We ran rVV10 on an isolated sheet of ScTe3 (Cmcm) (1-layer) (remark: doubtful) and found that its cleavage energy Ecl is 0.39 J/m².
We ran r2SCAN+SOC on neutral B at an interstitial site (B_i) in PdIrGe2 (Pmn21) (32-site supercell, all Δμ = 0 relative to the elemental phases) (remark: doubtful: it includes the strain energy of another functional's geometry) and found that its formation energy E_f is 1.99 eV.
When Na2CdSiSe3S (Cm) is calculated with PET-OMAD-S (machine-learned potential), the compression modulus is 28 GPa.
We ran r2SCAN meta-GGA on a (1 0 0)-oriented ordered Hf0.2Ti0.8C surface (I4/m) (t_film = 10.3 Å) and found that its WF is 4.15 eV.
When the (110) surface of Ti3V (Cmcm) (10.8 Å film) is calculated with SCAN+rVV10, the electronic density of states near the Fermi level (within about 0.2 eV) is 1.273 states/eV per atom.
We ran HISS on the (11-20) surface of Au5In2Sb2 (P-3m1) (4.1 Å film) and found that its electronic density of states near the Fermi level (within about 0.2 eV) is 0.268 states/eV per atom.
When the (110) surface of Zr4CoAg (P4/mmm) (9.0 Å film) is calculated with DFT (PBEsol), the E_surf is 1.80 J/m².
When P at the N position (PN) in TaTiN (P3m1) (1 in every 9 substituted) is calculated with HSE12s+SOC, the electronic density of states near the Fermi level (within about 0.4 eV) is 0.224 states/eV per atom.